First-principles data

Q: What does DFT-r2SCAN give for the (011) surface of Mg16Sn8Ge8P31N (space group P1) (remark: may be polar)?
A: The surface energy is 0.9 J/m².

Q: What does DFT-r2SCAN give for the (001) face of W2Ti3O12 (space group Pbcn)?
A: The surface energy is 0.5 J/m².

Q: What does r2SCAN+rVV10 give for the (310) face of ZnCs3Br5 (space group I4/mcm)?
A: The surface energy is 0.2 J/m².

Task: estimate the r2SCAN+rVV10 result for the (231) surface of Sc2Nb3Si3 (space group Amm2).
Answer: surface energy 2.3 J/m²